First-principles data

| Crystal | Space group | Method | Remark | Result |
|---|---|---|---|---|
| Sc₃RuPt₂Ge₃ | Amm2, no. 38 | r²SCAN | - | formation energy -1.03 eV/atom |
| Pt₃Bi₂Sb | Cmcm, no. 63 | r²SCAN | - | resistivity times mean free path along worst axis 13.6 ×10⁻¹⁶ Ω m² |
| Ni₂ZrSi | P6₃/mmc, no. 194 | r²SCAN | - | field gradient Vzz (Ni) -0.26 ×10²¹ V/m²; field gradient's asymmetry (Ni) 0.00; quadrupole coupling size (Ni) 1.03 MHz; highest NQR line (Ni) 0.517 MHz; field gradient Vzz (Zr) -4.89 ×10²¹ V/m²; field gradient's asymmetry (Zr) 0.00 |
| Sr₂Mg₄AgAu₃ | P4̄m2, no. 115 | r²SCAN | - | formation energy -0.52 eV/atom |
| Hf₂CuGa₂ | C2/m, no. 12 | r²SCAN | - | resistivity times mean free path along worst axis 25.7 ×10⁻¹⁶ Ω m² |
| Sc₄PtAu₂Zn | R3̄m, no. 166 | r²SCAN | - | formation energy -0.87 eV/atom |
| Br | Cmce, no. 64 | r²SCAN+rVV10 | - | computed band gap 1.62 eV |
| ZrPtAl₂ | Pnma, no. 62 | r²SCAN | - | states at the Fermi level 0.14 per eV per atom |
| Co₆Al₁₉ | C2/m, no. 12 | r²SCAN | - | resistivity times mean free path along worst axis 45.2 ×10⁻¹⁶ Ω m² |
| LaMg₃As₃ | P6₃/mmc, no. 194 | r²SCAN+rVV10 shifted to the HSE06 gap | - | refractive index at long wavelengths 2.96; electronic permittivity 8.75; refractive index at 589 nm 3.74; birefringence at long wavelengths 0.029; birefringence at 589 nm 0.204; onset of direct absorption at 1 per μm 2.00 eV |
| Mn4Co8GaSi3 | R-3m | r²SCAN | metallic, and in good metals electrons carry most of the heat | bulk over shear modulus 1.85; longitudinal sound speed 7.00 km/s; transverse sound speed 3.93 km/s; mean sound speed 4.37 km/s; Debye temperature 585 K; minimum lattice thermal conductivity 1.7 W/(m K) |
| Ba₃Al₁₀GeO₂₀ | C2/m, no. 12 | r²SCAN | - | shear modulus 73.3 GPa; Young's modulus 186 GPa; Poisson ratio 0.27; density 4.27 g/cm³; hydrostatic bulk modulus 136 GPa; universal anisotropy index 0.22 |
| Sc₅Co₂Au | I4/mcm, no. 140 | r²SCAN | - | formation energy -0.36 eV/atom |
| Ca2Mg3Zn4 | Cmce | r²SCAN | - | plasma frequency 4.14 eV; rms Fermi velocity 5.69 ×10⁵ m/s; resistivity times mean free path 17.7 ×10⁻¹⁶ Ω m²; lowest plasma frequency 3.81 eV; highest plasma frequency 4.47 eV; resistivity times mean free path along best axis 15.8 ×10⁻¹⁶ Ω m² |
| BaCa₂ZnS₄ | Cmcm, no. 63 | r²SCAN | - | shear modulus 31.1 GPa; Young's modulus 78.4 GPa; Poisson ratio 0.26; density 3.52 g/cm³; hydrostatic bulk modulus 54.5 GPa; universal anisotropy index 0.42 |
| BaSrGe | Pnma, no. 62 | r²SCAN | - | electrons per atom (filled shells, Ba 5p) 6.0; band centre from the valence band top (filled shells, Ba 5p) -14.15 eV; electrons per atom (filled shells, Ge 4s) 1.7; band centre from the valence band top (filled shells, Ge 4s) -7.19 eV; electrons per atom (filled shells, Ge 4p) 4.4; band centre from the valence band top (filled shells, Ge 4p) -0.95 eV |
| SrAg2Se2 | I4/mmm | r²SCAN | - | formation energy -0.95 eV/atom |
| CuAu₃Al₂ | Imma, no. 74 | r²SCAN | - | reflectance (450 nm) 67 %; reflectance (550 nm) 68 %; reflectance (633 nm) 69 %; reflectance (650 nm) 69 % |
| C₁₃H₁₉F₂NO₅ | P1̄, no. 2 | r²SCAN with spin–orbit coupling | - | valence spin splitting 0.00 meV; valence spin splitting coefficient α 0.00 eV Å; conduction spin splitting 0.00 meV; conduction spin splitting coefficient α 0.00 eV Å |
| CaGe₂ | P3̄m1, no. 164 | r²SCAN | - | interband ε2 (0.5 eV) 1.5; interband ε2 (0.75 eV) 0.90; interband ε2 (1 eV) 2.6; interband ε2 (1.25 eV) 4.7; interband ε2 (1.5 eV) 6.7; interband ε2 (2 eV) 13 |
| C₁₆H₁₄O₂S | P1̄, no. 2 | r²SCAN+rVV10 | - | distance to the next valence band 0.22 eV |
| MgPtGa₂ | Cmcm, no. 63 | r²SCAN | - | states at the Fermi level per eV per atom of its element (Pt 5d) 0.18; states at the Fermi level per eV per atom of its element (Ga 4s) 0.062; states at the Fermi level per eV per atom of its element (Ga 4p) 0.38 |
| Sc₂Mg₂Ir₄B | I4/mmm, no. 139 | r²SCAN | - | electrons per atom (filled shells, Sc 3d) 1.8; band centre from the Fermi level (filled shells, Sc 3d) -2.82 eV; electrons per atom (filled shells, Ir 5d) 8.2; band centre from the Fermi level (filled shells, Ir 5d) -2.95 eV; electrons per atom (filled shells, B 2p) 2.8; band centre from the Fermi level (filled shells, B 2p) -5.16 eV |
| Ca₂InOsO₆ | P2₁/c, no. 14 | HSE06 | - | computed least direct gap 2.42 eV |
| TlMnH₂Cl₈ | C2/m, no. 12 | r²SCAN+U+rVV10 shifted to the HSE06 gap | - | refractive index at 589 nm (along b) 1.93; refractive index at 589 nm (at 32° from c) 2.04; refractive index at 589 nm (at 34° from a) 2.12 |
| BaLa₂Cr₂O₇ | I4/mmm, no. 139 | HSE06 | - | computed band gap 3.71 eV |
| RbPbInCl₆ | P3̄1c, no. 163 | r²SCAN+rVV10 | - | electron mass (in the ab plane) 2.3 m_e; electron mass (along c) 2.5 m_e |
| Cu₂MnHfS₄ | I4̄2m, no. 121 | r²SCAN | - | field gradient Vzz (Cu) -0.67 ×10²¹ V/m²; field gradient's asymmetry (Cu) 0.02; quadrupole coupling size (Cu) 3.56 MHz; highest NQR line (Cu) 1.78 MHz; field gradient Vzz (Mn) 0.82 ×10²¹ V/m²; field gradient's asymmetry (Mn) 0.01 |
| TiGe₂O₆ | C2/c, no. 15 | r²SCAN | - | electrons per atom (filled shells, O 2p) 5.0; band centre from the valence band top (filled shells, O 2p) -2.12 eV |
| ordered Sr₃Sb₁.₅P₀.₅ | P2₁/c, no. 14 | r²SCAN+rVV10 | - | mean Bader basin volume (Sr) 23.7 Å³; mean Bader basin volume (Sb) 65.7 Å³; mean Bader basin volume (P) 46.8 Å³ |
| AgZn₂ | C2/m, no. 12 | r²SCAN | - | permittivity at 633 nm (ε1) -10; permittivity at 633 nm (ε2) 17 |
| CuSe4S2Br2 | P-1 | r²SCAN+rVV10 | - | field gradient Vzz (Cu) -6.59 ×10²¹ V/m²; field gradient's asymmetry (Cu) 0.29; quadrupole coupling size (Cu) 35.1 MHz; highest NQR line (Cu) 17.8 MHz; field gradient Vzz (S) -27.3 ×10²¹ V/m²; field gradient's asymmetry (S) 0.41 |